Calculations on Ni_{Rh} in tetragonal Zr2Rh (space group I4/mcm) (1 of 8 replaced) with MACE-MPA-0 (machine-learned potential) yield a substitution energy of 0.77 eV. With DFT (PBE), we obtain for Al substituting for Zn (site 1 of 3) in Cd3Zn3S5Te (space group P3m1) (1 in 9) (remark: doubtful: it includes the strain energy of another functional's geometry) a substitution energy of 0.40 eV. With DFT (PBE), we obtain for P_{Si} (site 2 of 2) in 4H-SiC (1 of 16 replaced) a substitution energy of 2.02 eV. Calculations on O substituting for N (next to 2 Nb and 4 Ta) in Ta2NbN3 (space group Amm2) (1 in 15) with DFT (r2SCAN) yield a substitution energy of -0.72 eV.